First-principles data

| crystal | method | remark | harmonic ΔG$_{ads}$ at 200 °C, 10 Pa [eV] | harmonic ΔG$_{ads}$ at 300 °C, 10 Pa [eV] | harmonic ΔG$_{ads}$ at 400 °C, 10 Pa [eV] |
|---|---|---|---|---|---|
| CH$_{3}$CH(CH$_{3}$)CH(CH$_{3}$)CH$_{3}$/Ru(10$\bar{1}$5) adsorption system | rev-vdW-DF2 | this method missed its lab check on binding energies | 0.30 | 0.56 | 0.81 |
| ZrI3 adsorbed on Si-terminated ZrSi2(021) (axes c < a < b) | r²SCAN+rVV10//rev-vdW-DF2 | the same calculation in rev-vdW-DF2 missed its lab check on binding energies | -2.50 | -2.21 | -1.92 |
| CH$_{2}$CNH/Rh(111) adsorption system | r²SCAN+rVV10//rev-vdW-DF2 | the same calculation in rev-vdW-DF2 missed its lab check on binding energies; the slab's lower magnetic state isn't used | -1.29 | -1.00 | -0.72 |
| HBr adsorbed on Si-terminated t-MoSi$_{2}$(112) | optB88-vdW//rev-vdW-DF2 | the same calculation in rev-vdW-DF2 missed its lab check on binding energies | 0.67 | 0.87 | 1.07 |